Computed values

Al3CoCr2 in P4/mmm
functional: r2SCAN+SOC
remark: not the ground state
calculated band gap: 0.00 eV

BaMg2O3 in Immm
functional: r2SCAN+D3(BJ)
calculated band gap: 3.74 eV